Formula  Space group  Functional  Atomic volume [A^3/atom]
BaSc4ReOsSb  Cmcm  r²SCAN+rVV10  23.9
Sr2NiSi2  #12  DFT (r2SCAN)  25.1
K2Sc4S5  #164  r²SCAN+rVV10  22.3
BaSrSn2Se4  #3  r²SCAN+rVV10  31.5